When CsPd2Si2 (I4/mmm) is calculated with r²SCAN+rVV10, the total magnetic moment per atom is 0.00 μB per atom.

When RbCaAs (rubidium calcium arsenide) (P4/nmm, No. 129) is calculated with r2SCAN, the total magnetic moment per atom is 0.00 μB per atom.